Computed values

compound, system, method, remark, result
PtSb(10-10) (P63/mmc) on a SrIn2O4(100) (Pnma) substrate, -, r2SCAN+rVV10 with HSE06 band edges, this method failed a lab check: a barrier's change between two metals on one substrate, φBn 0.69 eV; φBp 2.80 eV
interface between Sn0.8Ta0.2O2.1 and GaN, -, r2SCAN with hybrid band edges, a learned potential made the glass; this method failed a lab check: barrier for electrons, electron tunneling barrier -0.518 eV
interface between Al2Mg2O5 and Ga2AsP, -, r2SCAN with hybrid band edges, a learned potential made the glass; this method failed its lab check, electron tunneling barrier 1.411 eV; hole tunneling barrier 3.367 eV
Si(001)/NiSi(212) heterointerface with S atoms occupying Si sites, 1.69 x 10^14 cm^-2, HSE06 hybrid DFT, a lone dopant may differ; an idealized interface; the same calculation in r2SCAN failed its lab check, n-type Schottky barrier height 0.45 eV; SBH for holes 0.70 eV
Hf2Ni in contact with O-terminated diamond(001), -, r2SCAN with HSE06 band edges, this method failed its lab check, φBn 2.77 eV; φBp 2.53 eV
TiSi2(010) (Cmcm) on a FeS2(100) (Pa-3) substrate, -, r2SCAN+rVV10 with HSE06 band edges, this method failed a lab check: a barrier's change between two metals on one substrate, φBn 0.43 eV; φBp 1.81 eV
Hf5Ge3 in contact with InGaAs2(001), -, r2SCAN with HSE06 band edges, this method failed its lab check, φBn -0.24 eV; φBp 0.76 eV
Pd3B(010) (Pnma) on a Ta3N5(001) (Cmcm) substrate, -, r2SCAN+rVV10 with HSE06 band edges, this method failed a lab check: a barrier's change between two metals on one substrate, φBn 0.64 eV; φBp 1.59 eV
Ta(110)/brookite-structured TiO2(110) interface, -, r2SCAN+rVV10 with HSE06 band edges, -, φBn 0.27 eV
Mo2B in contact with Si(110), -, r2SCAN with HSE06 band edges, this method failed its lab check, φBn 0.45 eV; φBp 0.67 eV
amorphous Ba0.9Sc0.1O1.05 on 4H-SiC, -, r2SCAN with hybrid band edges, a learned potential made the glass; this method failed a lab check: barrier for electrons, electron tunneling barrier -0.681 eV
Ti2Ga in contact with InGaP2(110), -, r2SCAN with HSE06 band edges, this method failed its lab check, φBn 0.84 eV; φBp 0.89 eV
W in contact with Ga2AsSb(110), -, r2SCAN with HSE06 band edges, this method failed a lab check: a barrier's change between two contacts on one III–V crystal; this method failed a lab check: a barrier's change between two nitrides or other such compounds on Si or Ge, φBn 0.24 eV; φBp 0.17 eV
TaC(100) (Fm-3m) on a HfSe2(0001) (P-3m1) substrate, -, r2SCAN+rVV10 with HSE06 band edges, this method failed a lab check: a barrier's change between two metals on one substrate, φBn 0.17 eV; φBp 0.83 eV
Ir(001)/TiO2-terminated SrTiO3(001) interface, -, r2SCAN+rVV10 with HSE06 band edges, -, φBn 0.79 eV
interface between ScO1.29N0.14 and InAlAs2, -, r2SCAN with hybrid band edges, a learned potential made the glass; this method failed its lab check, electron tunneling barrier 1.767 eV; hole tunneling barrier 1.927 eV
Fe(110) (Im-3m) on a MgF2(100) (P42/mnm) substrate, -, r2SCAN+rVV10 with HSE06 band edges, this method failed a lab check: a barrier's change between two metals on one substrate, φBn 2.87 eV; φBp 6.76 eV
Nb5Si3(110) (I4/mcm) on a Ca2Al2O5(010) (Ima2) substrate, -, r2SCAN+rVV10 with HSE06 band edges, this method failed a lab check: a barrier's change between two metals on one substrate, φBn 1.40 eV; φBp 3.89 eV
AuGa2 in contact with 6H-SiC(000-1), -, r2SCAN with HSE06 band edges, this method failed its lab check, φBn 2.17 eV; φBp 0.74 eV
ScSe in contact with 4H-SiC(000-1), -, r2SCAN with HSE06 band edges, this method failed its lab check, φBn 2.15 eV; φBp 0.99 eV
interface between Sc2O3 and InGaAs2, -, "r2SCAN with hybrid band edges, after melting in r2SCAN", this method failed its lab check, electron tunneling barrier 2.383 eV; hole tunneling barrier 2.874 eV
Yb3Ge5 in contact with AlGaAs2(001), -, r2SCAN with HSE06 band edges, this method failed a lab check: a barrier's change between two contacts on one III–V crystal; this method failed a lab check: a barrier's change between two nitrides or other such compounds on Si or Ge, φBn 0.59 eV; φBp 1.15 eV
ScSb(100) (Fm-3m) on an InSe(0001) (P63/mmc) substrate, -, r2SCAN+rVV10 with HSE06 band edges, this method failed a lab check: a barrier's change between two metals on one substrate, φBn -0.24 eV; φBp 1.36 eV
Im-3m Mo(110) on R-3m LiRhO2(0001), -, r2SCAN+rVV10 with HSE06 band edges, this method failed a lab check: a barrier's change between two metals on one substrate, φBn 1.62 eV; φBp 1.76 eV